First-principles data

one Co atom on free-standing single-layer h-BN with an SW (55-77) defect, relaxed adsorption geometry, approach from above | r2SCAN+rVV10 (remark: the atom heals the defect) | Bader charge on the Co atom: 0.06 e | Hirshfeld spin moment of Co: 2.88 μB | net spin moment: 3 μB | shortest Co–N interatomic distance: 2.12 Å
gas-phase reaction CaEt2 → CaHEt + C2H4 | PBE0-D3(BJ) | absolute value of the TS imaginary frequency: 447 cm-1 | d(C-H) of the breaking bond in the transition state: 1.973 Å | d(Ca-C) of the breaking bond in the transition state: 2.593 Å | d(Ca-H) of the forming bond in the transition state: 2.065 Å
SiGe in No. 216, Ge primary knock-on atom (PKA), primary knock-on atom with 4 bonds to Si, initial kinetic energy 17.2 eV, directed along [-0.08 -1 -0.75], 33° from head-on with a bonded neighbor, aimed 0.6 Å wide of the Ge atom 3.9 Å ahead, one 144-atom simulation at 0 K | PBEsol on r2SCAN geometries (remark: not checked against measurements) | stored energy of the relaxed damage: 2.54 eV
bare NiSi(010), in the setting Pnma, whose b is the shortest axis, surface Si atom (bonded to 4 Ni, and to C of the adsorbate; 0.1 Å above the adsorbate-free surface's top heavy atom) beside intact adsorbed CF, coverage 0.89 per nm² | r2SCAN on r2SCAN+rVV10 geometries (remark: the thin slab distorts; the surface is metastable, as it has a lower form; a bond of the surface opens) | ground-state QTAIM charge of Si: 1.05 e | Bader charge on core-ionised Si, counting the hole's positive charge: 0.20 e
near-interface Si dangling bond (three Si–C back bonds) in SiO2/4H-SiC(11-20) after F addition, distance 0.8 Å from interface 2 into 4H-SiC | HSE06 hybrid DFT (remark: one site in one model; the site was built around H, so may be tight; a lower structure may be missing; not checked against measurements) | energy of the passivation reaction with atoms taken from or returned to F2 molecules, for a Fermi level in the middle of the 4H-SiC band gap (negative when exothermic): -4.95 eV | passivation reaction energy (negative if exothermic) from HF, releasing 1/2 H2 (Fermi level at mid-gap of 4H-SiC): -2.05 eV
Al(Me-amd)I2 adsorbed on Al/Sc-terminated Al3Sc(111), Me-amd: N,N'-dimethylacetamidinate | rev-vdW-DF2 (remark: an adsorbate has partly split; some starts fell apart, so it may be short-lived) | max. C-N bond length (adsorbate): 1.47 Å | Al–C bond length in the adsorbate: 2.41 Å | carbon–carbon bond length in the adsorbate: 1.49 Å | max. Al-I bond length (adsorbate): 3.16 Å
antipolar orthorhombic (Pbca) ZrO2 with Si on 6.25% of the cation sites, stress-free, one quasi-random Zr30Si2O64 cell | DFT-LDA (remark: not checked against measurements) | shortest lattice parameter of the pseudocubic cell: 4.970 Å | length of the middle pseudocubic axis: 5.024 Å | longest pseudocubic lattice constant: 5.170 Å
cubic diamond (carbon), substitutional nitrogen dopant next to a carbon vacancy, charge -2, spin 1/2, about Cs symmetry, nucleus: C with 4 C at 1.49 to 1.55 Å, 1.49 Å from the atom with the most spin, mean of 2 alike | HSE06 hybrid DFT | carbon-13 contact hyperfine coupling: -15.7 MHz | ¹³C anisotropic hyperfine parameter b (A∥ = a + 2b): 0.82 MHz | integrated spin magnetization in the atom's Voronoi volume: -0.006 electrons | s contribution to the site's PAW-sphere spin magnetisation: -0.002 electrons | p-orbital spin population in the atom's PAW sphere: -0.010 electrons
Pt in Fm-3m, free-standing 0.64 nm diameter [110] nanowire, 6 atoms per repeat | RPBE on rescaled PBEsol geometries | density of states at the Fermi level: 1.74 states/(eV atom)
the reaction Rh(hfac)(CO)2(g) + 11/2 H2(g) → Rh(s) + CF3CHO(g) + 3 CO(g) + 2 CH4(g) + 3 HF(g), hfac: hexafluoroacetylacetonate | CCSD(T) with measured sublimation enthalpies | enthalpy of reaction at 298 K: -2.24 eV
SiOCH, modeled as methylated amorphous SiO2 with 2.8 Si-CH3 and 1.4 OH per nm², benzoic acid adsorbed, 1.45 nm² supercell, gas pressure 10 Pa | transition-state theory on rev-vdW-DF2//r2SCAN+rVV10 (remark: not checked against measurements; one patch of a glass that a learned potential made; the slab may have a lower form) | log10 θ_mol,eq (fractional, non-reactive) at 250 °C: -6.9
SrZnSi in No. 194, after r2SCAN structural relaxation | HSE06 + Boltzmann transport with a constant mean free path (remark: not checked against measurements) | three-axis average of the transverse orbital MR at a field-mean free path product of 100 T nm: 2.0 % | three-axis average of the transverse orbital MR at a field-mean free path product of 1000 T nm: 120 % | longitudinal orbital MR (three-axis average, field × mean free path = 100 T nm): 0.062 % | longitudinal orbital MR (three-axis average, field × mean free path = 1000 T nm): 1.6 %
the reactant complex of the gas-phase abstraction Ir(EtCp)(cod) + OH → Ir(cyclo[C(CH2CH2)CHCHCHCH])(cod) + H2O, doublet; cod: 1,5-cyclooctadiene | ωB97M-V//ωB97X-D3(BJ) (remark: not checked against measurements) | enthalpy minus the summed enthalpies of the isolated reactants, all at 298 K: -54.9 kJ mol⁻¹
O-substituted GaN (P63mc, N-site dopant fraction 6.25%, dopant concentration 2.7×10²¹ cm⁻³), neutral dopants arranged periodically, fixed undoped r2SCAN cell, without spin-orbit interaction | TASK on r2SCAN geometries (remark: not checked against measurements) | carrier group velocity at the Fermi surface divided by that of the pristine host band, corrected for the array's zone folding: 1.04 | spectral weight of the unfolded band at the Fermi surface: 82 % | projection of the band onto O atoms at the Fermi surface: 8.8 % | fraction of the band on the replaced host atom prior to doping, at the Fermi surface: 4.0 %
the gas-phase dissociative electron attachment e⁻ + RhMeF → RhMe⁻ + F | B2GP-PLYP-D3(BJ)//ωB97X-D3(BJ) (remark: not checked against measurements; spin-contaminated) | thermochemical threshold E_th(0 K): 3.10 eV
IrAl in No. 221, fluorine trapped by the iridium vacancy, F adjacent to 6 Al | r2SCAN+rVV10 on rescaled r2SCAN geometries (remark: not checked against measurements; the real crystal is probably full of vacancies, unlike this ideal one) | interstitial F–vacancy binding energy without zero-point correction (positive = attractive): 3.55 eV | trapping energy of interstitial fluorine at the vacancy (positive if trapping is favourable, including r2SCAN zero-point energy): 3.59 eV
OH/4H-SiC(0001) (1 OH on every top-layer Si), Cl atom (in ClMoO2; bonded to Mo) of the adsorbed product of the step O-H* + MoO2Cl2 → O-MoO2Cl* + HCl, θ = 1.02 nm⁻² | r2SCAN on r2SCAN+rVV10 geometries (remark: an idealized termination; the product may have lower forms) | ground-state QTAIM charge of Cl: -0.55 e | Bader charge on core-ionised Cl, counting the hole's positive charge: 0.11 e | number of electrons gained by the adsorbate on core-hole formation from Bader analysis, which overestimates the charge transfer: 0.22
gold in No. 225, glide on (001) with slip vector 1/2[110] | PBEsol on r2SCAN geometries (remark: not checked against measurements) | unstable stacking fault energy γ_usf with relaxation only normal to the slip plane: 358 mJ/m²
first transition state in the aqueous cleavage of the Ge-Ge bond of Ge(GeH3)F2-GeH3 (a cluster model of germanium) by water, 3 further explicit waters, in pure water, direct path with no adduct; at this point: Ge-O forms, Ge-Ge breaks and H transfer | ωB97M-V/SMD//B3LYP-D4 | WBI of the Ge–Ge bond to the leaving group: 0.09 | IAO-derived charge of the germanium center: 1.40 e | partial charge on the leaving germanium from intrinsic atomic orbital analysis: -0.37 e | Wiberg index for the partially formed Ge-O bond: 0.75
unsupported 2-cation-layer HfO2 (001) slab cleaved from the centrosymmetric orthorhombic Pbcn phase, indices defined for lattice constants 4.9, 5.7, 5.2 Å, nothing adsorbed | r2SCAN on r2SCAN+rVV10 geometries (remark: not checked against measurements) | E(parent bulk) − E(monoclinic P21/c bulk): 92.7 meV per cation
ditungsten nitride in No. 166 | r2SCAN+rVV10//rev-vdW-DF2 (remark: not checked against measurements) | Δ_fG at T = 200 °C, harmonic, referenced to W(s) + N2(g) at p(N2) = 1 bar: -0.123 eV atom⁻¹ | Δ_fG at T = 300 °C, harmonic, referenced to W(s) + N2(g) at p(N2) = 1 bar: -0.094 eV atom⁻¹ | Δ_fG at T = 400 °C, harmonic, referenced to W(s) + N2(g) at p(N2) = 1 bar: -0.066 eV atom⁻¹
amorphous InGaZnO4 of low density (4.75 g/cm³), O atom (bonded to 1 In, 1 Ga and 1 Zn; 3.62 Å from the defect) at an O vacancy holding one H (charge +1; as H on metal; the missing O was bonded to 3 In; nearest metals In at 2.2 Å, In at 2.2 Å, In at 3.0 Å, Zn at 3.2 Å and In at 3.7 Å) | r2SCAN meta-GGA (remark: such values missed their lab check; a learned potential made the glass) | C_Q (e²qQ/h) of ¹⁷O: 5.02 MHz | EFG asymmetry parameter η: 0.32
amorphous Al2O3 with 7.2 OH per nm², reaction C3H9OSi* + H2 → C3H10OSi + H* at a full inhibitor layer of (diethylamino)trimethylsilane (bound by SiMe3(NEt2) + H* → SiC3H9* + C4H11N; 2.7 per nm²), 1.11 nm² cell | HSE06-D3(BJ)//r2SCAN+rVV10 (remark: r2SCAN+rVV10 missed its lab check on layers' densities and losses; one patch of a glass that a learned potential made; the slab has a lower form) | activation barrier relative to the adsorbed state: 1.59 eV | transition-state energy relative to the separated reactants: 1.52 eV | reaction energy to the adsorbed products, relative to the separated reactants: 0.87 eV | energy of the separated products relative to the separated reactants: 2.22 eV | ΔE_des (gaseous product): 1.35 eV
Si-N bond scission by aqueous HF in Si(NH2)2F-NHSiH3 (a model cluster for Si3N4), no further explicit waters, etchant at 1 mol/L, associative path | ωB97M-V/C-PCM//B3LYP-D4 (remark: this method missed its lab check) | reactant-complex free energy at 25 °C, referenced to the free reactants: -6.1 kJ mol⁻¹ | relative Gibbs energy of TS1 (Si-F bond forming and H transfer, 25 °C, separated reactants taken as zero): 52.9 kJ mol⁻¹ | free energy of the adduct intermediate relative to the isolated reactants at 25 °C: -36.5 kJ mol⁻¹ | relative free energy of TS2 at 25 °C (Si-N cleavage, separated reactants taken as zero): -38.5 kJ mol⁻¹ | G_rel of the product complex (25 °C, reference: infinitely separated reactants): -49.3 kJ mol⁻¹